## splitting of W(CH3)Br* into co-products WBr* and CH3* on the (110) face of tungsten
harmonic transition-state theory on rev-vdW-DF2 results
remark: this method missed its lab check on barriers
log10 of the forward rate constant in s⁻¹ at 200 °C: 3.6
log10 of the forward rate constant in s⁻¹ at 300 °C: 5.2
log10 of the forward rate constant in s⁻¹ at 400 °C: 6.4
log₁₀(k_−1/s⁻¹), reverse step, per site with θ = 1 for each reacting adsorbate, T = 300 °C: 6.6

## SiHI2* → SiI2* + H* on the Si-terminated NiSi2(111) surface
harmonic transition-state theory on rev-vdW-DF2 results
remark: this method missed its lab check on barriers; a reactant or product has no intact minimum
log10 of the forward rate constant in s⁻¹ at 200 °C: 7.1
log10 of the forward rate constant in s⁻¹ at 300 °C: 8.2
log10 of the forward rate constant in s⁻¹ at 400 °C: 9.0

## CNH* → CN* + H* on the Al-terminated Al3Ti(110) surface
harmonic transition-state theory on rev-vdW-DF2 results
remark: this method missed its lab check on barriers
log10 of the forward rate constant in s⁻¹ at 200 °C: 3.5
log10 of the forward rate constant in s⁻¹ at 300 °C: 5.3
log10 of the forward rate constant in s⁻¹ at 400 °C: 6.5
log₁₀(k_−1/s⁻¹), reverse step, per site with θ = 1 for each reacting adsorbate, T = 300 °C: 3.3

## TiI(a) → Ti(a) + I(a) on the Si-terminated (111) face of the C54 polymorph of TiSi2
harmonic transition-state theory on r2SCAN+rVV10//rev-vdW-DF2 results
remark: the same calculation in rev-vdW-DF2 missed its lab check on barriers
log10 of the forward rate constant in s⁻¹ at 200 °C: 3.3
log10 of the forward rate constant in s⁻¹ at 300 °C: 4.9
log10 of the forward rate constant in s⁻¹ at 400 °C: 6.0
log₁₀(k_−1/s⁻¹), reverse step, per site with θ = 1 for each reacting adsorbate, T = 300 °C: 12.1